Simulation summary

orthorhombic SnInTlBr4 (space group Cmcm) was studied in r2SCAN+rVV10, where its zz component of the Sn electric-field-gradient tensor in its principal axis system equals -0.53 ×10²¹ V/m² and its Sn quadrupolar asymmetry parameter η_Q equals 0.24.

Within DFT-r2SCAN, monoclinic Au5Ag5Mg2 (space group C2/m) is found to have a zz component of the Mg electric-field-gradient tensor in its principal axis system of 0.19 ×10²¹ V/m², a Mg quadrupolar asymmetry parameter η_Q of 0.79, a magnitude of the Mg quadrupole coupling constant of 0.933 MHz and a highest NQR transition frequency for Mg of 0.256 MHz.

Within DFT-r2SCAN, orthorhombic Mn4HfB2 (space group Cmmm) is found to have a zz component of the Hf electric-field-gradient tensor in its principal axis system of -11.9 ×10²¹ V/m², a Hf quadrupolar asymmetry parameter η_Q of 0.12, a magnitude of the Hf quadrupole coupling constant of 967 MHz, a highest NQR transition frequency for Hf of 207 MHz, a zz component of the B electric-field-gradient tensor in its principal axis system of -0.31 ×10²¹ V/m² and a B quadrupolar asymmetry parameter η_Q of 0.15.

hexagonal Mg15Ca (space group P-6m2) was studied in DFT-r2SCAN, where its zz component of the Ca electric-field-gradient tensor in its principal axis system equals 0.77 ×10²¹ V/m², its Ca quadrupolar asymmetry parameter η_Q equals 0.00, its magnitude of the Ca quadrupole coupling constant equals 0.760 MHz and its highest NQR transition frequency for Ca equals 0.163 MHz.

tetragonal AgCaSr (space group I4mm) was studied in DFT-r2SCAN, where its zz component of the Sr electric-field-gradient tensor in its principal axis system equals -1.55 ×10²¹ V/m², its Sr quadrupolar asymmetry parameter η_Q equals 0.00, its magnitude of the Sr quadrupole coupling constant equals 11.4 MHz, its highest NQR transition frequency for Sr equals 1.90 MHz, its zz component of the Ca electric-field-gradient tensor in its principal axis system equals 0.65 ×10²¹ V/m² and its Ca quadrupolar asymmetry parameter η_Q equals 0.00.

Within DFT-r2SCAN, tetragonal CuPd4La2Sb3 (space group P-4m2) is found to have a zz component of the La electric-field-gradient tensor in its principal axis system of -0.42 ×10²¹ V/m², a La quadrupolar asymmetry parameter η_Q of 0.12, a magnitude of the La quadrupole coupling constant of 2.11 MHz, a highest NQR transition frequency for La of 0.450 MHz, a zz component of the Cu electric-field-gradient tensor in its principal axis system of 3.33 ×10²¹ V/m² and a Cu quadrupolar asymmetry parameter η_Q of 0.00.

Within DFT-r2SCAN, triclinic Bi11O20P (space group P1) is found to have a zz component of the P electric-field-gradient tensor in its principal axis system of 3.03 ×10²¹ V/m² and a P quadrupolar asymmetry parameter η_Q of 0.67.

cubic Pt7Y (space group Fm-3m) was studied in DFT-r2SCAN, where its zz component of the Y electric-field-gradient tensor in its principal axis system equals 0.00 ×10²¹ V/m².